We ran r²SCAN+SOC on neutral sulfur on the tellurium site (STe) in a sheet of Hf1 S3 Te1 Zr1 (36-atom supercell, referenced to the pure elements) (remark: doubtful: it includes the strain energy of another functional's geometry) and found that its formation energy E_f is -1.24 eV. We ran GGA-PBE on neutral gallium on the aluminum site (GaAl) (next to 10 Al and 2 Ga) in Al6 Ga1 (C2/m, monoclinic) (aluminum-rich, 35 atoms/cell) (remark: doubtful: it includes the strain energy of another functional's geometry) and found that its formation energy E_f is 0.04 eV. We ran SevenNet-l3i5 (machine-learned potential) on a neutral N vacancy in WVN2 (P63/mmc) (32-atom cell, from the pure elements) and found that its formation energy E_f is 2.11 eV. When a neutral vacancy on the sodium sublattice (VNa) in Br1 F1 Na2 (R3̄m, rhombohedral) (52-atom supercell, referenced to the pure elements) is calculated with PET-OMat-S (machine-learned potential), the formation energy E_f is 2.32 eV. When a neutral vacancy on the nitrogen sublattice (VN) (next to 2 Ge and 1 Si) in ordered Ge₂.₅Si₀.₅N₄ (I4̄, tetragonal) (28-atom supercell, referenced to the pure elements) is calculated with MACE-MPA-0+D3(BJ) (machine-learned potential), the formation energy E_f is 2.76 eV. We ran r²SCAN+D4 on a neutral C vacancy in SiC (I-4m2) (under +1% of biaxial strain in the (001) plane, 32-atom cell, Si-rich) (remark: doubtful: it includes the strain energy of another functional's geometry) and found that its formation energy E_f is 4.52 eV. We ran GGA-PBEsol on a neutral vacancy on the tantalum sublattice (VTa) in Al6 Ta1 Ti1 (P4/mmm, tetragonal) (32-atom supercell, referenced to the pure elements) and found that its formation energy E_f is 1.74 eV. When a neutral vacancy on the oxygen sublattice (VO) (site 2 of 2) in O2 Sn1 (Cmmm, orthorhombic) (in-plane strain: -2.4% biaxial, plane: (110), cell size: 24 atoms, μ_O at the O-rich limit) is calculated with LDA (remark: doubtful: it includes the strain energy of another functional's geometry), the formation energy E_f is 4.70 eV.